First-principles data

Crystal	Space group	Case	Functional	Result
KYb(BH₄)₄ (110)	C2/c, no. 15	terminated by a half layer of K over 4 H	r²SCAN	γ_avg 0.11 J/m2; offset of occupied surface levels above the VB edge 0.13 eV; half the trace of the mean surface stress tensor (tensile positive) -0.2 N/m
AuTaTe₅ (041)	Cmcm, no. 63	terminated by Te (out of TaTe) over Te, Au, Te, Te, Ta (out of TaTe) and AuTe₂ and, on the other side, terminated by Te (out of TaTe) over Te, Te, Te, Ta (out of TaTe) and AuTe₂	r2SCAN+rVV10	γ_avg 0.30 J/m2; half the trace of the mean surface stress tensor (tensile positive) 0.1 N/m